Computed values

With r²SCAN ΔSCF on r²SCAN+rVV10 geometries, we obtain for a surface Ta atom (bonded to 5 N, and to O of the adsorbate; 0.6 Å below the adsorbate-free surface's top heavy atom) beside reacted acetic acid (split into C2H3O (on Ta) and OH (on Ta)) on bare, distorted (100) surface of cubic TaN (adsorption density 0.65 nm⁻²) (remark: its lab check passed, but had no case like this; the thin slab distorts; the surface is metastable, as it has a lower form; the slab is probably too thin, so it may be 0.4 eV off; other products may be lower) a ΔBE(Ta 4f7/2) vs. the substrate peak of -0.14 eV, a Ta 4f7/2 XPS shift due to initial-state effects, measured from the substrate's own peak of -0.19 eV and a ΔBE_final(Ta 4f7/2) vs. substrate peak of 0.05 eV.